DFT results

- reduced-density amorphous InGaZnO4 (ρ = 5.24 g cm⁻³), O atom (bonded to 3 In; 2.70 Å from the defect) at an O vacancy holding one H (charge +1; as H on metal; the missing O was bonded to 2 In and 1 Ga; nearest metals In at 2.0 Å, Ga at 2.0 Å, In at 2.1 Å, Ga at 3.0 Å and In at 3.5 Å): r2SCAN (remark: such values missed their lab check; a learned potential made the glass) quadrupole coupling C_Q of ¹⁷O 5.93 MHz, field-gradient asymmetry η 0.48
- amorphous multicomponent oxide with In, Ga and Zn cations in a mole ratio of 5:1:3, O atom (bonded to 1 Ga and 2 Zn; 2.49 Å from the defect) at interstitial H (charge +1; as a hydroxyl; nearest metals Zn at 2.4 Å, In at 2.7 Å, Ga at 2.8 Å, In at 2.8 Å and Zn at 3.0 Å): LAK on r²SCAN geometries (remark: such values missed their lab check; a learned potential made the glass) quadrupole coupling C_Q of ¹⁷O 4.25 MHz
- amorphous multicomponent oxide with In, Ga and Zn cations in a mole ratio of 1:3:6, O atom (bonded to 1 Ga and 3 Zn; 3.05 Å from the defect) at interstitial H (charge -1; as H on metal; nearest metals Ga at 1.6 Å, In at 2.4 Å, Zn at 2.9 Å, Ga at 2.9 Å and Ga at 3.0 Å): HSE06 on r²SCAN geometries (remark: such values missed their lab check; a learned potential made the glass; usually not the lowest form at this charge) quadrupole coupling C_Q of ¹⁷O -2.33 MHz
- a-In-Zn-O (cation ratio In:Zn = 1:2), O atom (bonded to 2 In and 2 Zn; 2.90 Å from the defect) at an O vacancy holding two H (charge 0; as two H on metals; the missing O was bonded to 4 In; nearest metals In at 2.3 Å, In at 2.6 Å, In at 2.6 Å, In at 2.8 Å and Zn at 3.0 Å): r2SCAN (remark: such values missed their lab check; a learned potential made the glass) quadrupole coupling C_Q of ¹⁷O -1.93 MHz, field-gradient asymmetry η 0.76
- a-In-Ga-O (cation ratio In:Ga = 1:1), O atom (bonded to 4 In; 2.96 Å from the defect) at interstitial H (charge -1; as a hydroxyl; nearest metals Ga at 2.4 Å, In at 2.6 Å, Ga at 2.9 Å, Ga at 3.0 Å and Ga at 3.1 Å): HSE06 on r²SCAN geometries (remark: such values missed their lab check; a learned potential made the glass; metals trap two of the electrons, and in HSE06 such forms are almost never as stable as charge +1; includes a lasting rearrangement of the glass) quadrupole coupling C_Q of ¹⁷O 2.83 MHz
- amorphous In-Ga-Zn oxide (In:Ga:Zn = 2:1:1), O atom (bonded to 3 In and 1 Zn; 3.39 Å from the defect) at interstitial H (charge -1; as a hydroxyl; nearest metals In at 2.7 Å, In at 2.8 Å, In at 2.9 Å, Ga at 2.9 Å and Ga at 2.9 Å): HSE06 on r²SCAN geometries (remark: such values missed their lab check; a learned potential made the glass; metals trap two of the electrons, and in HSE06 such forms are almost never as stable as charge +1; includes a lasting rearrangement of the glass) quadrupole coupling C_Q of ¹⁷O 3.06 MHz
- amorphous multicomponent oxide with In, Ga and Zn cations in a mole ratio of 2:1:2, O atom (bonded to 2 In and 1 Zn; to 3 In and 1 Zn without the defect; 2.40 Å from the defect) at an O vacancy holding one H (charge -1; as H on metal; the missing O was bonded to 3 In and 1 Ga; nearest metals Ga at 1.6 Å, In at 2.2 Å, In at 2.4 Å, In at 2.5 Å and Ga at 3.4 Å): HSE06 on r²SCAN geometries (remark: such values missed their lab check; a learned potential made the glass; it may ionize in a larger cell; metals trap two of the electrons, and in HSE06 such forms are almost never as stable as charge +1; includes a lasting rearrangement of the glass) quadrupole coupling C_Q of ¹⁷O 5.31 MHz
- a-In-Zn-O (cation ratio In:Zn = 1:1), O atom (bonded to 4 Zn; 2.96 Å from the defect) at an O vacancy (charge 0; the missing O was bonded to 2 In and 1 Zn; nearest metals In at 1.7 Å, Zn at 1.7 Å, In at 1.8 Å, Zn at 3.4 Å and Zn at 3.5 Å): LAK on r²SCAN geometries (remark: such values missed their lab check; a learned potential made the glass) quadrupole coupling C_Q of ¹⁷O -1.08 MHz